Simulation summary

Crystal & Symmetry & Case & Theory & Remark & Result \\
\hline
surface-bound Al(CH$_3$CH(CH$_2$)CH$_3$)2(Me-amd) on IrAl(110) terminated by both aluminum and iridium atoms & - & Me-amd: N,N'-dimethylacetamidinate & detailed balance with unit sticking on r2SCAN+rVV10//rev-vdW-DF2 & the same calculation in rev-vdW-DF2 missed its lab check on binding energies & desorption rate constant at 300 °C, log10(k/s⁻¹) -1.8; desorption rate constant at 400 °C, log10(k/s⁻¹) 1.6 \\
zinc blende GaAs & F$\bar{4}$3m & pair made of antisite Ga on the As sublattice and a H interstitial ($\mathrm{Ga_{As}}$–$\mathrm{H_{i}}$), total magnetic moment 1 μB for q = 0 and 0 μB for q = -1 & HSE06 + one-dimensional multiphonon theory & from an extrapolated curve; other routes probably dominate; such values missed their lab check badly, and real capture can be far faster & direct multiphonon-emission cross section for valence-band hole capture at 300 K, q = -1 6.3e-15 cm²; direct multiphonon-emission cross section for valence-band hole capture at 150 K, q = -1 1.8e-15 cm²; direct multiphonon-emission cross section for valence-band hole capture at 450 K, q = -1 1.3e-14 cm²; hole capture coefficient C$_p$ at 300 K by direct multiphonon capture, initial charge state -1 9.7e-08 cm³/s; E$_a$ of the hole-capture cross-section σ$_p$(T) around 300 K (initial charge state q = -1) 0.05 eV \\
Si cluster model Si(SiH$_3$)$_3$-H undergoing Si-H oxidation by H$_2$O$_2$ in water & - & stepwise oxidative pathway, 1 M etchant, 4 added explicit waters & LC-ωPBE-D3(BJ)/SMD//B3LYP-D4 & this method missed its lab check & effective activation Gibbs energy at 25 °C (maximum rise above the lowest preceding minimum, reactants included) 165.7 kJ mol⁻¹; log10 k (Eyring, per bond, k in s⁻¹, 25 °C, 1 M etchant) -16.2 \\
beta-Ga$_2$O$_3$ & - & pair made of S substituting for O and S substituting for O (SO–SO), charge +1, spin 1/2, on the O site with 3 Ga at a mean 1.91 Å and the O site with 3 Ga at a mean 1.91 Å, about Ci symmetry, nucleus: Ga with 5 O at 1.93 to 2.09 Å and 1 S at 2.36 Å, 2.36 Å from the atom with the most spin, mean of 2 alike & DD-PBE0 on HSE06 geometries & this charge is never the stable one & C$_Q$(⁶⁹Ga) 6.95 MHz; local spin population from Voronoi analysis 0.051 electrons \\
β-Si$_3$N$_4$ & - & Pd substituting for Si (PdSi), charge -1, spin 3/2, about Cs symmetry, nucleus: Si with 4 N at 1.68 to 1.75 Å, 2.96 Å from the atom with the most spin & HSE06 & the ground state is unsure; the isotropic part lacks core polarization & ²⁹Si isotropic hyperfine coupling constant 2.19 MHz; ²⁹Si anisotropic HFCC A$_{aniso}$ (A∥ = A$_{iso}$ + 2A_aniso) 0.40 MHz \\
HfN & Fm-3m & P migration by the interstitial mechanism, at rest P takes a site of N and pushes that atom out & r2SCAN+rVV10 + harmonic transition-state theory on rescaled r2SCAN geometries and vibrations & not checked against measurements; the small cell strains the interstitial, raising its energy; the small cell strains the saddle, raising its energy; most of the impurity would be trapped at vacancies, so a measured diffusivity would be lower & log10 diffusivity (m²/s, T = 100 °C) -50.1; log10 diffusivity (m²/s, T = 400 °C) -30.6; log10 diffusivity (m²/s, T = 800 °C) -21.6; activation energy for diffusion from the Arrhenius slope at 400 °C 3.24 eV; common logarithm of the diffusion frequency factor D₀ in m²/s at 400 °C -6.4 \\
O + B(CH$_3$)$_3$ → OH + B(CH$_2$)(CH$_3$)$_2$ (abstraction, gas phase) & - & - & transition-state theory with Eckart tunneling on PW6B95-D3(BJ)//ωB97X-D3(BJ) & - & log10 of the high-pressure-limit rate constant (cm³ molecule⁻¹ s⁻¹) at 100 °C -12.2; log10 of the high-pressure-limit rate constant (cm³ molecule⁻¹ s⁻¹) at 200 °C -12.1; log10 of the high-pressure-limit rate constant (cm³ molecule⁻¹ s⁻¹) at 300 °C -11.9; log10 of the high-pressure-limit rate constant (cm³ molecule⁻¹ s⁻¹) at 400 °C -11.8 \\
N_2O≡Si dangling bond near the Si(001)/Si$_4$O$_5$N$_2$ interface & - & 1.9 Å into the amorphous Si4O5N2 from interface 1, total charge 0, reaction: Si• + H2S → Si-SH + H & r²SCAN & one path at one site in one model; not checked against measurements & ΔE‡ (forward) 0.60 eV; reverse activation energy 0.04 eV; energy of the final state relative to the initial state 0.57 eV \\